First-principles data

Compound & Space group & Case & Functional & Remark & Result \\
\hline
AlN & P63mc & cleavage through a sheet of In on Al sites in the (10-10) plane, wurtzite structure, 1.62 In per nm² or 1 per 4 primitive cells of the plane, neutral cell, cut between atomic planes 1.79 Å apart, with Al and N outermost on both sides & r2SCAN & - & rigid separation energy (rigidly separated, far apart) 5.763 J/m² \\
Rh & Fm-3m & cleavage through a sheet of Mg on Rh sites in the (111) plane, 4.0 Mg per nm² or 1 per 4 primitive cells of the plane, neutral cell, cut between atomic planes 2.19 Å apart & r2SCAN & - & rigid separation energy (at a rigid opening of 0.25 Å) 0.401 J/m²; rigid separation energy (at a rigid opening of 0.45 Å) 1.009 J/m²; rigid separation energy (at a rigid opening of 0.49 Å) 1.138 J/m²; rigid separation energy (at a rigid opening of 0.65 Å) 1.646 J/m²; rigid separation energy (at a rigid opening of 0.9 Å) 2.357 J/m²; rigid separation energy (at a rigid opening of 1.4 Å) 3.357 J/m² \\
Al & Fm-3m & cleavage through a sheet of interstitial H in the (111) plane, 3.63 H per nm² or 1 per 4 primitive cells of the plane, neutral cell, cut between atomic planes 2.30 Å apart & r2SCAN & - & rigid separation energy (at a rigid opening of 0.25 Å) 0.142 J/m²; rigid separation energy (at a rigid opening of 0.45 Å) 0.356 J/m²; rigid separation energy (at a rigid opening of 0.65 Å) 0.571 J/m²; rigid separation energy (at a rigid opening of 0.9 Å) 0.798 J/m²; rigid separation energy (at a rigid opening of 1.4 Å) 1.120 J/m²; rigid separation energy (at a rigid opening of 2.2 Å) 1.387 J/m² \\
Ru & P6$_3$/mmc & (0001) cleavage through a layer of substitutional Sc on Ru sites, Γ_Sc = 3.95 nm⁻² (1 per 4 primitive 2D cells), cell charge q = 0, cleaved between atomic planes spaced by 2.13 Å & r2SCAN & - & rigid separation energy (at a rigid opening of 0.25 Å) 0.400 J/m²; rigid separation energy (at a rigid opening of 0.45 Å) 1.032 J/m²; rigid separation energy (at a rigid opening of 0.57 Å) 1.447 J/m²; rigid separation energy (at a rigid opening of 0.65 Å) 1.726 J/m²; rigid separation energy (at a rigid opening of 0.9 Å) 2.554 J/m²; rigid separation energy (at a rigid opening of 1.4 Å) 3.842 J/m² \\
Co & P63/mmc & cleavage through a sheet of Mg on Co sites in the (0001) plane, 4.78 Mg per nm² or 1 per 4 primitive cells of the plane, neutral cell, cut between atomic planes 1.98 Å apart & PBEsol & - & rigid separation energy (at a rigid opening of 0.25 Å) 0.367 J/m²; rigid separation energy (at a rigid opening of 0.45 Å) 0.947 J/m²; rigid separation energy (at a rigid opening of 0.55 Å) 1.267 J/m²; rigid separation energy (at a rigid opening of 0.65 Å) 1.587 J/m²; rigid separation energy (at a rigid opening of 0.9 Å) 2.332 J/m²; rigid separation energy (at a rigid opening of 1.4 Å) 3.434 J/m² \\
Si & Fd$\bar{3}$m & (111) cleavage through a layer of substitutional Sn on Si sites, Γ_Sn = 1.95 nm⁻² (1 per 4 primitive 2D cells), cell charge q = 0, cleaved between atomic planes spaced by 2.36 Å & r2SCAN & - & rigid separation energy (at a rigid opening of 2.2 Å) 2.933 J/m²; rigid separation energy (rigidly separated, far apart) 3.074 J/m² \\
TaN & P$\bar{6}$m2 & mode I cleavage on (10$\bar{1}$0), WC prototype, cleavage through the 1.70 Å interlayer gap, complementary N and Ta terminations & r2SCAN & - & rigid separation energy (at a rigid opening of 1.05 Å) 5.224 J/m²; rigid separation energy (at a rigid opening of 1.4 Å) 6.220 J/m²; rigid separation energy (at a rigid opening of 1.9 Å) 6.671 J/m²; rigid separation energy (at a rigid opening of 2.6 Å) 6.826 J/m²; rigid separation energy (at a rigid opening of 3.6 Å) 6.908 J/m²; rigid separation energy (rigidly separated, far apart) 6.956 J/m² \\
Cu & Fm$\bar{3}$m & (111) cleavage through a layer of substitutional Nb on Cu sites, Γ_Nb = 4.52 nm⁻² (1 per 4 primitive 2D cells), cell charge q = 0, cleaved between atomic planes spaced by 2.06 Å & r2SCAN & - & rigid separation energy (at a rigid opening of 0.25 Å) 0.268 J/m²; rigid separation energy (at a rigid opening of 0.45 Å) 0.677 J/m²; rigid separation energy (at a rigid opening of 0.5 Å) 0.786 J/m²; rigid separation energy (at a rigid opening of 0.65 Å) 1.111 J/m²; rigid separation energy (at a rigid opening of 0.9 Å) 1.602 J/m²; rigid separation energy (at a rigid opening of 1.4 Å) 2.311 J/m² \\
CoAl & Pm$\bar{3}$m & mode I cleavage on (111), cleaved between atomic layers 0.81 Å apart, one surface Al-terminated and the other Co-terminated & r2SCAN & r2SCAN probably overstates the clean faces' magnetism & rigid separation energy (at a rigid opening of 1.4 Å) 3.818 J/m²; rigid separation energy (at a rigid opening of 1.9 Å) 4.638 J/m²; rigid separation energy (at a rigid opening of 2.6 Å) 5.263 J/m²; rigid separation energy (at a rigid opening of 3.6 Å) 5.615 J/m²; rigid separation energy (rigidly separated, far apart) 5.757 J/m² \\
NiAl & Pm$\bar{3}$m & mode I cleavage on (211), cleaved between atomic layers 1.17 Å apart, each surface terminated by both Ni and Al & r2SCAN & - & rigid separation energy (at a rigid opening of 0.15 Å) 0.125 J/m²; rigid separation energy (at a rigid opening of 0.3 Å) 0.424 J/m²; rigid separation energy (at a rigid opening of 0.45 Å) 0.816 J/m²; rigid separation energy (at a rigid opening of 0.6 Å) 1.242 J/m²; rigid separation energy (at a rigid opening of 0.8 Å) 1.810 J/m²; rigid separation energy (at a rigid opening of 1.05 Å) 2.453 J/m² \\
NaCl & Fm$\bar{3}$m & mode I cleavage on (110), cleaved between atomic layers 1.98 Å apart, each surface terminated by both Na and Cl & r2SCAN & - & rigid separation energy (at a rigid opening of 1.05 Å) 0.415 J/m²; rigid separation energy (at a rigid opening of 1.4 Å) 0.544 J/m²; rigid separation energy (at a rigid opening of 1.9 Å) 0.677 J/m²; rigid separation energy (at a rigid opening of 2.6 Å) 0.775 J/m²; rigid separation energy (at a rigid opening of 3.6 Å) 0.831 J/m²; rigid separation energy (rigidly separated, far apart) 0.858 J/m² \\
Be & P6$_3$/mmc & mode I cleavage on (0001), cleaved between atomic layers spaced 1.78 Å apart & r2SCAN & - & rigid separation energy (at a rigid opening of 1.05 Å) 2.870 J/m²; rigid separation energy (at a rigid opening of 1.4 Å) 3.248 J/m²; rigid separation energy (at a rigid opening of 1.9 Å) 3.464 J/m²; rigid separation energy (at a rigid opening of 2.6 Å) 3.585 J/m²; rigid separation energy (at a rigid opening of 3.6 Å) 3.655 J/m²; rigid separation energy (rigidly separated, far apart) 3.679 J/m² \\